crystal, system, theory, remark, shortest F–Hf bond length [Å], d_max(F–Hf) [Å]
monoclinic HfO2 (-111) surface after fluorination (18.3 × 10¹⁴ F atoms/cm²), "surface F atom (bonded to 2 Hf; 1.3 Å below the adsorbate-free surface's top heavy atom) beside intact adsorbed Si(OEt)4, coverage 0.76 per nm²", r²SCAN+rVV10, "the surface is metastable, as it has a lower form; a bond of the surface opens", 2.03, 2.12